Compound & Symmetry & Theory & Remark & Volume per atom [Å³ per atom] \\
\hline
Ba1 Pd2 Sb2 Zr1 & No. 164 & PET-OMAD-S (machine-learned potential) & - & 23.8 \\
C4 Ta4 Ti1 & No. 87 & PET-OMat-S (machine-learned potential) & - & 12.2 \\
NiAgRuCu2Al5 & Cm & r²SCAN & - & 14.4 \\
Nb8 Pt1 & No. 139 & SevenNet-l3i5 (machine-learned potential) & - & 18.1 \\
C1 Cu2 La1 Os2 & No. 123 & GGA-PBEsol & - & 15.1 \\
Ge1 Ir2 Si1 Zr2 & No. 31 & rev-vdW-DF2 & - & 16.5 \\
Al1 Mo1 Ni1 Ta1 & No. 216 & GGA-PBEsol & - & 14.4 \\
Sc2LiAgHf2Se8 & Imm2 & BLYP & - & 26.2 \\
CoNiCu5 & C2/c & r²SCAN & doubtful & 11.3 \\
RbK2Br3 & P1 & HSE & - & 39.0 \\
Ba1 Bi2 O6 & No. 162 & r²SCAN & - & 17.5 \\
VCu2 & I4/mmm & GGA-PBEsol & - & 11.8 \\